Computed values

When the reaction MoH2Cp2(g) + Si2Cl6(g) + 3 H2(g) → MoSi2(s) + 2 CpH(g) + 6 HCl(g) is calculated with ωB97M(2) with measured sublimation enthalpies and rev-vdW-DF2's formation energy of the solid (remark: the same calculation in ωB97M-V missed its lab check), the change in enthalpy on reaction, ΔH, at 298 K is 3.05 eV.
We ran ωB97M(2) with measured sublimation enthalpies on the reaction Rh(C2H4)2Cp(g) + 49/4 O2(g) → Rh(s) + 9 CO2(g) + 13/2 H2O(g) (remark: the same calculation in ωB97M-V missed its lab check) and found that its change in enthalpy on reaction, ΔH, at 298 K is -54.10 eV.